We ran r2SCAN+rVV10 on titanium tantalum selenide (Ti$_3$TaSe$_8$) (space group R$\bar{3}$m, no. 166) and found that its theoretical band gap with SOC is 0.00 eV. When intermetallic TaMoCo$_4$ (space group F$\bar{4}$3m, no. 216) is calculated with r²SCAN, the theoretical band gap with SOC is 0.00 eV. We ran r²SCAN on intermetallic Th$_2$Zn (space group I4/mcm, no. 140) and found that its theoretical band gap with SOC is 0.00 eV. We ran HSE on Ba$_6$AuP$_2$N (space group P2$_1$/c, no. 14) and found that its theoretical band gap with SOC is 0.08 eV. When Ni15SnGe4 (space group P4/mmm) is calculated with r²SCAN, the theoretical band gap with SOC is 0.00 eV. When intermetallic Pt$_2$FeGa (space group P4/mmm, no. 123) is calculated with r²SCAN, the theoretical band gap with SOC is 0.00 eV. When Fe4Ir (space group I4/m) is calculated with r²SCAN, the theoretical band gap with SOC is 0.00 eV. When NaCm2F8 (space group C2/m) is calculated with r²SCAN, the theoretical band gap with SOC is 0.00 eV.